formula	symmetry	case	functional	remark	result
Co6HfTaTiSi6	Fmm2	-	HSE	-	density of electronic states g(E) within roughly 0.4 eV on either side of the Fermi level 0.311 states/eV per atom
MgCu4P2	P4_2/mnm	-	rSCAN	doubtful	density of electronic states g(E) within roughly 0.4 eV on either side of the Fermi level 0.125 states/eV per atom
V3Hf2Ta3C8	P2/m	-	HSE	-	density of electronic states g(E) within roughly 0.4 eV on either side of the Fermi level 0.313 states/eV per atom
Ti2TaNbRu2Al10	I4/mmm	-	GAM	-	density of electronic states g(E) within roughly 0.4 eV on either side of the Fermi level 0.660 states/eV per atom
SrZnSi	Pnma	-	TASK	-	density of electronic states g(E) within roughly 0.4 eV on either side of the Fermi level 0.087 states/eV per atom
SrLi2Y3S6	C2/m	-	vdW-DF-cx	-	density of electronic states g(E) within roughly 0.4 eV on either side of the Fermi level 0.225 states/eV per atom
Zn7CuO8	P4/mmm	ε_biax = +2% in the (110) plane, all other strains zero	r²SCAN	-	density of electronic states g(E) within roughly 0.4 eV on either side of the Fermi level 0.075 states/eV per atom; spin polarization near EF -81.62 %; max. atomic spin moment ms 0.641 μB; mean in-plane normal stress in the tension-positive convention 8.076 GPa
Mo5Ge3	I4/mcm	strained +2.25% in shear between [100] and [001]	HSE	-	density of electronic states g(E) within roughly 0.4 eV on either side of the Fermi level 0.482 states/eV per atom; strain-induced change in total energy 2.314 meV atom⁻¹; tangential stress 2.222 GPa
SrPdSn2	Pnma	-	GGA-PBEsol	doubtful	density of electronic states g(E) within roughly 0.4 eV on either side of the Fermi level 0.414 states/eV per atom
CaPd5AlGa	Fmm2	-	GGA-PBEsol	-	density of electronic states g(E) within roughly 0.4 eV on either side of the Fermi level 0.341 states/eV per atom
AgSi2Sb2As	Cc	on the lattice of AgSi2Bi2As	r²SCAN	-	density of electronic states g(E) within roughly 0.4 eV on either side of the Fermi level 0.186 states/eV per atom
CoPd4	I4/mmm	collinear up-up-down state	r²SCAN	-	density of electronic states g(E) within roughly 0.4 eV on either side of the Fermi level 1.210 states/eV per atom; spin polarization near EF -18.40 %; max. atomic spin moment ms 2.266 μB; energy relative to the state initialized with parallel spins 168.3 meV per Co atom
TaWS2Se2	Pm	-	TASK	-	density of electronic states g(E) within roughly 0.4 eV on either side of the Fermi level 0.277 states/eV per atom
V6ON5	I4/mmm	with the lattice vectors of Nb6ON5	PBEsol+SOC	-	density of electronic states g(E) within roughly 0.4 eV on either side of the Fermi level 0.900 states/eV per atom; max. atomic spin moment ms 0.431 μB; largest absolute orbital contribution to an atom's magnetic moment 0.006 μB
Sn5Ge10C	P3m1	-	vdW-DF-C09	-	density of electronic states g(E) within roughly 0.4 eV on either side of the Fermi level 0.151 states/eV per atom
Ta2Pd2GeSi	Pmc21	-	r²SCAN	-	density of electronic states g(E) within roughly 0.4 eV on either side of the Fermi level 0.492 states/eV per atom; G_VRH 76.63 GPa; aggregate Young's modulus Y (VRH) 204.5 GPa; VRH Poisson's ratio 0.335; longitudinal wave speed cL in a polycrystal 5.029 km s⁻¹; S-wave velocity of the polycrystalline material 2.507 km s⁻¹
Hg4LaZn	Pmma	-	DFT-LDA	-	density of electronic states g(E) within roughly 0.4 eV on either side of the Fermi level 0.427 states/eV per atom
Hf3Nb3Ru4Ir2	P4/mmm	with the lattice vectors of Hf3Zr3Ru4Ir2	GGA-PBEsol	-	density of electronic states g(E) within roughly 0.4 eV on either side of the Fermi level 1.144 states/eV per atom
Hf3PbC2	P63/mmc	-	GGA-PBEsol	-	density of electronic states g(E) within roughly 0.4 eV on either side of the Fermi level 0.255 states/eV per atom
TiMoSeTe3	P-6m2	with the lattice vectors of NbMoSeTe3	MS-PBEl	-	density of electronic states g(E) within roughly 0.4 eV on either side of the Fermi level 0.465 states/eV per atom
WS3	P-42_1m	-	GGA-PBEsol	-	density of electronic states g(E) within roughly 0.4 eV on either side of the Fermi level 0.528 states/eV per atom
MnCo5Ga6	Cmmm	with the lattice vectors of MnCo5Al6	optPBE-vdW	-	density of electronic states g(E) within roughly 0.4 eV on either side of the Fermi level 0.628 states/eV per atom; spin polarization near EF -27.17 %; max. atomic spin moment ms 1.102 μB
SnPt2MoSe8	P2/m	-	vdW-DF3-opt2	-	density of electronic states g(E) within roughly 0.4 eV on either side of the Fermi level 0.401 states/eV per atom
TiCo6Ge6	P6/mmm	-	MS1	-	density of electronic states g(E) within roughly 0.4 eV on either side of the Fermi level 0.499 states/eV per atom
Ba3Ta2O3S4	P6_3	-	BEEF-vdW	-	density of electronic states g(E) within roughly 0.4 eV on either side of the Fermi level 0.300 states/eV per atom
BaV3O8	C2/m	-	r²SCAN	-	density of electronic states g(E) within roughly 0.4 eV on either side of the Fermi level 0.148 states/eV per atom; spin polarization near EF 97.72 %; max. atomic spin moment ms 0.899 μB
Ni9GeSb2	P4/mmm	-3% uniaxial strain along [001]	MVS	-	density of electronic states g(E) within roughly 0.4 eV on either side of the Fermi level 0.647 states/eV per atom
MnNi4Au	P-1	with the lattice vectors of MnPd4Au	HSE03	-	density of electronic states g(E) within roughly 0.4 eV on either side of the Fermi level 0.355 states/eV per atom; spin polarization near EF -17.79 %; max. atomic spin moment ms 4.533 μB
Cr5NiTe8	P2/m	-	GGA-PBEsol	-	density of electronic states g(E) within roughly 0.4 eV on either side of the Fermi level 0.512 states/eV per atom; spin polarization near EF 35.75 %; max. atomic spin moment ms 2.994 μB
HfTiPd4	P4/mmm	-	r²SCAN	-	density of electronic states g(E) within roughly 0.4 eV on either side of the Fermi level 0.562 states/eV per atom; energy relative to the ordered Cmmm structure 2.721 meV atom⁻¹
C14 Laves phase TiCr2	-	under biaxial strain of -1% in the (0001) plane	r²SCAN+rVV10	-	density of electronic states g(E) within roughly 0.4 eV on either side of the Fermi level 0.678 states/eV per atom; strain-induced change in total energy 2.755 meV atom⁻¹; mean in-plane normal stress in the tension-positive convention -3.401 GPa
ReNiSn	P-43m	at 20 GPa	SCAN	-	density of electronic states g(E) within roughly 0.4 eV on either side of the Fermi level 0.746 states/eV per atom; spin polarization near EF 12.91 %; max. atomic spin moment ms 0.580 μB